{"formula": "α-quartz SiO2(10-10) (7.6 vicinal silanols nm⁻²)", "case": "band of the O-H stretch of hydrogen-bonded OH bonded to Si (the higher in wavenumber of 2 such; one mode per cell) at the reacting site after the step O-H* + HfCl4 → O-HfCl3* + HCl, in-plane cell area of 1.3 nm²", "xc": "rev-vdW-DF2", "remark": "the product may have lower forms", "average length of the stretching bonds [Å]": 0.985}
{"formula": "β-Si3N4(0001) functionalized with NH2 at 6.0/nm² and NH at 6.0/nm²", "case": "band of the Si-N stretch of NH2 bonded to Si (mixed with the motion of the slab's own bonds; 3 modes per cell) at the reacting site after the step N-H* + Hf(MeCp)2Me(OMe) → N-Hf(MeCp)2(OMe)* + CH4, in-plane cell area of 1.5 nm²", "xc": "rev-vdW-DF2", "remark": "the product may have lower forms", "average length of the stretching bonds [Å]": 1.735}
{"formula": "hydroxylated monoclinic HfO2(-111), with 2.3 terminal OH and 2.3 bridging OH per nm²", "case": "band of the C-H stretch of CH2 bonded to C and Ga (mixed with the C-H stretch of CH3 bonded to C; the higher in wavenumber of 2 such; one mode per cell) at the reacting site after the step O-H* + GaEt3 → O-GaEt2* + C2H6, 1.3 nm² cell", "xc": "rev-vdW-DF2", "remark": "the product may have lower forms", "average length of the stretching bonds [Å]": 1.105}